Simulation summary

We ran r2SCAN+U+rVV10 on monoclinic W$_2$O$_3$F$_6$ (space group C2, No. 5) and found that its ΔE$_f$ is -2.61 eV/atom. We ran r2SCAN meta-GGA on trigonal LuCuSe$_2$ (space group P3m1, No. 156) and found that its density is 7.40 g cm⁻³, its formation energy ΔE$_{cp}$ relative to the most competing phases is 17 meV atom⁻¹ and its cohesive energy E$_c$ is 4.67 eV/atom. As measured, LuCuSe2 (trigonal, P-3) has a density of 7.35 g/cm³ (X-ray). When trigonal BaThAt$_6$ (space group P$\bar{3}$1c, No. 163) is calculated with r2SCAN meta-GGA, the average volume per atom is 57.6 A^3/atom. We ran GGA-PBEsol on tetragonal La$_2$CdSn$_2$ (space group P4/m, No. 83) and found that its average volume per atom is 28.7 A^3/atom. When rhombohedral MgTiH$_6$ (space group R$\bar{3}$m, No. 166) is calculated with GGA-PBE, the net magnetization is 0.00 Bohr magnetons per atom. We ran r2SCAN meta-GGA on orthorhombic GdAu (space group Pmma, No. 51) and found that its density is 12.40 g cm⁻³, its formation energy ΔE$_{cp}$ relative to the most competing phases is 37 meV atom⁻¹, its cohesive energy E$_c$ is 4.57 eV/atom and its density of states at the Fermi level is 0.54 per eV per atom. When orthorhombic Mn$_2$Rh (space group Pnma, No. 62) is calculated with r2SCAN meta-GGA, the density is 8.41 g cm⁻³, the formation energy ΔE$_{cp}$ relative to the most competing phases is -27 meV atom⁻¹, the cohesive energy E$_c$ is 4.35 eV/atom and the density of states at the Fermi level is 0.39 per eV per atom. When rhombohedral KPt$_2$S$_3$ (space group R$\bar{3}$m, No. 166) is calculated with HSEsol, the theoretical band-gap energy is 2.16 eV.